Calculated properties

Compound & Space group & System & Method & Remark & Result \\
\hline
Sn2GeSi & P3m1 & neutral Sn vacancy (next to 4 Sn), 32-atom cell & RPBE & - & density of states within about 0.4 eV of the Fermi energy 0.254 states/eV per atom \\
ordered HfSe₀.₅Te₁.₅ & P3m1 & - & LDA & - & density of states within about 0.4 eV of the Fermi energy 0.439 states/eV per atom \\
Au & - & substitutional Ag dopant, 1 out of 27 & LDA & doubtful & density of states within about 0.4 eV of the Fermi energy 0.278 states/eV per atom \\
ScTiH₄ & R3̄m & substitutional Zr impurity at the Ti site, 1 out of 4 & GGA-PBE & - & density of states within about 0.4 eV of the Fermi energy 0.309 states/eV per atom \\
Ru2CoCuAl8 & P4/mmm & neutral Cu-on-Al antisite, 24-atom cell & r²SCAN & - & density of states within about 0.4 eV of the Fermi energy 0.320 states/eV per atom \\
LiBSTe & Pmm2 & neutral B vacancy, 32 atoms per supercell & GGA-PBEsol & - & density of states within about 0.4 eV of the Fermi energy 0.140 states/eV per atom \\
L12 TiPd₃ & - & - & GGA-PBE & - & density of states within about 0.4 eV of the Fermi energy 0.373 states/eV per atom \\
VMo3N4 & P-3m1 & F substituting for N (next to 6 Mo), under -1% of biaxial strain in the (0001) plane, 25% F & WC & - & density of states within about 0.4 eV of the Fermi energy 0.497 states/eV per atom \\
TiTaRu₂ & P4/mmm & neutral Ta antisite on the Ru site, 32 atoms per supercell & GGA-PBE & doubtful & density of states within about 0.4 eV of the Fermi energy 0.595 states/eV per atom \\
IrPd & P4/mmm & - & GGA-PBE & - & density of states within about 0.4 eV of the Fermi energy 1.385 states/eV per atom; G_VRH 115.0 GPa; isotropic Young's modulus in the Voigt–Reuss–Hill (VRH) scheme 300.0 GPa; ΔE_mix vs. Fm3̄m Pd and Fm3̄m Ir 182.3 meV/atom; Poisson's ratio (Voigt–Reuss–Hill average) 0.304; longitudinal sound speed in the polycrystalline material 4.936 km s⁻¹ \\
V2AlC MAX phase & P63/mmc & - & GGA-PBE & - & density of states within about 0.4 eV of the Fermi energy 0.572 states/eV per atom \\
LaTi₃Si₄ & Pm & - & r²SCAN & - & density of states within about 0.4 eV of the Fermi energy 0.577 states/eV per atom \\
Cu2Sb-type MnAlGe & P4/nmm & neutral Ge vacancy, 24-atom cell & GGA-PBEsol & - & density of states within about 0.4 eV of the Fermi energy 0.482 states/eV per atom; spin polarization near EF -24.82 %; total spin moment per cell 15.72 μB; highest spin moment of any atom 1.952 μB \\
Hf₅Al₂C₃ & R3̄m & neutral C vacancy (site 2 of 2), 30 atoms per supercell & GGA-PBE & - & density of states within about 0.4 eV of the Fermi energy 0.360 states/eV per atom \\
ordered TiGe₀.₅Si₁.₅ & C2 & substitutional Hf impurity at the Ti site (next to 3 Ge and 7 Si), 1 out of 12 & optB88-vdW & - & density of states within about 0.4 eV of the Fermi energy 0.360 states/eV per atom \\
Co3NiSiGe & Pm & Pd substituting for Co (next to 5 Co, 2 Ge, 3 Ni and 3 Si), 16.7% Pd & r²SCAN & - & density of states within about 0.4 eV of the Fermi energy 0.523 states/eV per atom; spin polarization near EF -30.81 %; total spin moment per cell 4.322 μB; highest spin moment of any atom 1.297 μB \\